Simulation summary

* AlIr2B (Cmcm, No. 63): RPA@r2SCAN E_form -0.54 eV per atom
* FeRbF6 (R-3, No. 148): RS-DDH largest atomic spin magnetic moment 2.845 Bohr magnetons
* In3Ag4 (I4mm, No. 107): DFT (r2SCAN) E_form 0.02 eV per atom
* PdTiSc2 (P4/mmm, No. 123), lattice fixed to that of Sc2ZrPd: MACE-MPA-0 (machine-learned potential) bulk modulus 57 GPa
* CH6N4O4 (P21/c, No. 14), under an applied pressure of 4 GPa: rVV10 theoretical minimum vertical band gap 1.908 eV
* BeCd3Te4 (P-4m2): DFT (r2SCAN) mass density 5.579 g/cm3, mean NN distance 2.716 Å, lattice parameter a 4.436 Å, unit-cell parameter c 12.96 Å, average nearest-neighbor distance at the 4-coordinate Cd site 2.818 Å
* Mg2MoN3 (C2/c): DFT-PBEsol E_form -0.82 eV per atom
* Zr4HfC4O (I4/mmm, No. 139): DFT-PBEsol theoretical bandgap 0.00 eV
* GaSc5N6 (C2/m, No. 12), (001) biaxial strain, ε = +2%: DFT (r2SCAN) V/N 11.5 Å3/atom
* Ru2MoTi3 (P4/mmm, No. 123): DFT-PBEsol (remark: without LO-TO splitting) highest optical phonon frequency at Γ 350 cm-1
* CoFe6 (R-3m, No. 166): DFT-PBEsol (remark: without LO-TO splitting) highest optical phonon frequency at Γ 305 cm-1
* SnLiCl3 (P1, No. 1): DFT-PBEsol theoretical minimum vertical band gap 3.340 eV
* AlIrNbLi (F-43m, No. 216): DFT-PBEsol V/N 14.3 Å3/atom
* HgCuAgGeTe4 (I-4, No. 82): B3LYP theoretical bandgap 0.48 eV
* Rh2MnSe6 (C2/m): optPBE-vdW net magnetic moment μ 0.18 μB per atom
* GaTi3C2 (P63/mmc, No. 194): DFT-PBEsol electronic DOS in a window of about ±0.4 eV centered on the Fermi energy 0.299 states/eV per atom
* C23H25NO4 (P-1, No. 2), under an applied pressure of 2 GPa: HSE06+D3 theoretical bandgap 2.64 eV
* TaBiPb2O6 (C2/m, No. 12): SCAN direction-averaged hole mass mh (harmonic mean) 0.470 m_0
* P (R-3m, No. 166), under an applied pressure of 4 GPa: HSE06+D3 lattice parameter a 7.458 Å, unit-cell parameter c 10.08 Å, mass density 2.543 g/cm3, mean NN distance 2.174 Å, shortest P–neighbor distance in the first coordination shell 2.174 Å, longest P–neighbour distance in the first coordination sphere 2.176 Å; vs expt.: P (yellow, I-43m) at ambient pressure: density 1.83 g/cm³ (288 to 293 K)
* NbC (F-43m, No. 216): RPA@r2SCAN relative energy (rocksalt phase = 0) 673.7 meV/atom
* MnMgO2 (P21/m, No. 11), +0.75% [100]/[010] shear strain: DFT (r2SCAN) largest atomic spin magnetic moment 4.462 Bohr magnetons, strain energy 0.151 meV/atom, shear stress 0.630 GPa
* Al6SbAs5 (R3): HLE17 electron effective mass m* 0.16 m_0
* NbLu2NaO6 (P21/c, No. 14): MACE-MPA-0 (machine-learned potential) (remark: doubtful: the cell is unstable against strain in DFT) bulk modulus 100 GPa
* NiIr2Se4 (C2/m), -1.6% uniaxial strain along [001]: DFT (r2SCAN) lattice parameter a 12.41 Å, cell parameter along the b axis 3.755 Å, unit-cell parameter c 6.337 Å, mass density 9.895 g/cm3, mean NN distance 2.480 Å, shortest Ir–neighbor distance in the first coordination shell 2.465 Å